Simulation summary

crystal	system	method	remark	lower limit of log10 r_uptake(Cu(111)) − log10 r_uptake(SiO2) at 150 °C	lower limit of log10 r_uptake(Cu(111)) − log10 r_uptake(SiO2) at 250 °C	upper limit of log10 of the uptake rate on Cu(111) over that on SiO2 at 150 °C	upper limit of log10 of the uptake rate on Cu(111) over that on SiO2 at 250 °C
bare Cu(111) vs. a-SiO2 (4.1 OH/nm²)	initial uptake of trimethylaluminium after the inhibitor (dimethylamino)trimethylsilane (100 Pa; a full layer wherever it stays), precursor at 10 Pa	transition-state theory on rev-vdW-DF2//r2SCAN+rVV10 (no better than guessing on published processes)	this method missed its lab check on sticking probabilities; first steps on ideal surfaces, not a film's selectivity; one patch of a glass that a learned potential made; the limits are for a further step that takes 1 s or no time; the slab has a lower form; this approach missed its lab check on selectivity; uptake on Cu(111) may be too high; uptake on SiO2 is rough	9.1	7.9	16.7	14.8